Si-I, S_Si-Zn_Si complex, net spin moment: 1 μB for charge +1, 0 μB for charge 0 by DD-r²SCAN (remark: the carrier changes its orbital on the way; from an extrapolated curve; such barriers missed their lab check, and real ones can be far lower) → classical electron capture barrier at charge +1 from the configuration coordinate diagram 1.55 eV, activation barrier for capture of an electron at charge +1, Marcus model 2.40 eV, ΔE_b for hole capture, q = 0 (classical, from potential energy curves along the configuration coordinate) 0.01 eV, Marcus barrier height for hole trapping at the defect with charge 0 0.01 eV
wurtzite GaN (P6_3mc), Mn_Ga-V_N complex, net spin moment: 5 μB for charge 0, 4 μB for charge -1 by HISS (remark: such barriers missed their lab check, and real ones can be far lower) → classical electron capture barrier at charge 0 from the configuration coordinate diagram 0.04 eV, activation barrier for capture of an electron at charge 0, Marcus model 0.04 eV
rutile TiO2, V_Ti, overall spin moment 1 μB when the defect charge is -1, 0 μB when it is -2, metastable arrangement when it is -2 by HISS (remark: one charge is never the lowest (negative U); depends on the cell's size; such barriers missed their lab check, and real ones can be far lower) → classical electron capture barrier at charge -1 from the configuration coordinate diagram 0.01 eV, activation barrier for capture of an electron at charge -1, Marcus model 0.00 eV
quartz (SiO2) (P3_221), Ga_Si-Zr_Si complex, overall spin moment 2 μB when the defect charge is +1, 1 μB when it is 0, metastable arrangement when it is +1 by DD-r²SCAN (remark: the same atoms are lower as another defect; from an extrapolated curve; such barriers missed their lab check, and real ones can be far lower) → ΔE_b for hole capture, q = 0 (classical, from potential energy curves along the configuration coordinate) 0.03 eV
monoclinic ZrO2 (P2_1/c), Pb_Zr, net spin moment: 1 μB for charge -1, 0 μB for charge -2 by DFT (r2SCAN) (remark: one charge is never the lowest (negative U); such barriers missed their lab check, and real ones can be far lower) → classical electron capture barrier at charge -1 from the configuration coordinate diagram 0.31 eV, activation barrier for capture of an electron at charge -1, Marcus model 0.30 eV
rhombohedral LaAlO3 (R-3c), Ni_Al, net spin moment: 1 μB for charge 0, 2 μB for charge -1 by DFT (r2SCAN) (remark: from an extrapolated curve; such barriers missed their lab check, and real ones can be far lower) → ΔE_b for hole capture, q = -1 (classical, from potential energy curves along the configuration coordinate) 0.03 eV
zircon (ZrSiO4), V_Si, overall spin moment 0 μB when the defect charge is -2, 1 μB when it is -3, metastable arrangement when it is -2 by DFT (r2SCAN) (remark: one charge is never the lowest (negative U); a lower electronic state was found; the carrier changes its orbital on the way; one vibration describes it poorly; such barriers missed their lab check, and real ones can be far lower) → ΔE_b for hole capture, q = -3 (classical, from potential energy curves along the configuration coordinate) 0.01 eV
corundum (Al2O3), Re_Al, net spin moment: 1 μB for charge -1, 0 μB for charge -2 by DD-r²SCAN (remark: such barriers missed their lab check, and real ones can be far lower) → classical electron capture barrier at charge -1 from the configuration coordinate diagram 0.08 eV, activation barrier for capture of an electron at charge -1, Marcus model 0.07 eV
zinc-blende GaAs, Ir_Ga, net spin moment: 2 μB for charge 0, 3 μB for charge -1 by HISS (remark: the spin is unsure; from an extrapolated curve; such barriers missed their lab check, and real ones can be far lower) → ΔE_b for hole capture, q = -1 (classical, from potential energy curves along the configuration coordinate) 0.84 eV
4H-SiC (P63mc), C on Si's site next to F on C's site, on the hexagonal site of Si and the quasi-cubic site of C, net spin 1 μB at charge 0 and 0 μB at charge -1 by DFT (r2SCAN) (remark: such barriers missed their lab check, and real ones can be far lower) → classical electron capture barrier at charge 0 from the configuration coordinate diagram 0.07 eV, activation barrier for capture of an electron at charge 0, Marcus model 0.08 eV, Marcus barrier height for hole trapping at the defect with charge -1 2.17 eV
hexagonal La2O3, Sn_La, net spin moment: 1 μB for charge -2, 0 μB for charge -3 by DFT (r2SCAN) (remark: one charge is never the lowest (negative U); the same atoms are lower as another defect; such barriers missed their lab check, and real ones can be far lower) → classical electron capture barrier at charge -2 from the configuration coordinate diagram 0.02 eV, activation barrier for capture of an electron at charge -2, Marcus model 0.01 eV
rutile SnO2 (P4_2/mnm), Co_Sn, net spin moment: 2 μB for charge +1, 1 μB for charge 0 by DD-r²SCAN (remark: the spin is unsure; such barriers missed their lab check, and real ones can be far lower) → ΔE_b for hole capture, q = 0 (classical, from potential energy curves along the configuration coordinate) 0.00 eV, Marcus barrier height for hole trapping at the defect with charge 0 0.00 eV
tetragonal SrTiO3, V_Ti, overall spin moment 0 μB when the defect charge is -2, 1 μB when it is -3, metastable arrangement when it is -2 by HISS (remark: one charge is never the lowest (negative U); one vibration describes it poorly; depends on the cell's size; may include a distortion of the host itself; such barriers missed their lab check, and real ones can be far lower) → ΔE_b for hole capture, q = -3 (classical, from potential energy curves along the configuration coordinate) 0.38 eV